First-principles data

The initial uptake of bis(cyclopentadienyl)ruthenium after the inhibitor (dimethylamino)trimethylsilane (100 Pa; a layer with a one-molecule gap in each cell wherever it stays) on bare TiN(100) versus amorphous SiO2 with 4.1 OH per nm² (precursor at 10 Pa) was studied in transition-state theory on optB88-vdW//r2SCAN+rVV10 (no better than guessing on published processes) (remark: r2SCAN+rVV10 missed its lab check on sticking probabilities; first steps on ideal surfaces, not a film's selectivity; one patch of a glass that a learned potential made; the limits are for a further step that takes 1 s or no time; the slab has a lower form; this approach missed its lab check on selectivity; uptake on SiO2 may be too high; uptake on TiN(100) may be too high), where its lower limit of log10 of the uptake rate on TiN(100) over that on SiO₂ at 150 °C equals 9.9, its lower limit of log10 of the uptake rate on TiN(100) over that on SiO₂ at 250 °C equals 7.9, its upper limit of log10 of the uptake rate on TiN(100) over that on SiO₂ at 150 °C equals 14.3 and its upper limit of log10 of the uptake rate on TiN(100) over that on SiO₂ at 250 °C equals 11.5.